[DFT (r2SCAN)] a-InGaZnO4 obtained at a quenching rate of 3 K ps⁻¹, Ga atom (bonded to 4 O; 3.99 Å from the defect) at an O vacancy (charge 0; the missing O was bonded to 1 Ga and 2 Zn; nearest metals Zn at 1.5 Å, Ga at 1.7 Å, Zn at 1.9 Å, Zn at 3.2 Å and Zn at 3.5 Å) (remark: such values missed their lab check; a learned potential made the glass; the sign means little, as η is near 1): ⁷¹Ga quadrupole coupling C_Q (eQV_zz/h) = 17.1 MHz, asymmetry parameter of the nuclear quadrupole interaction = 0.98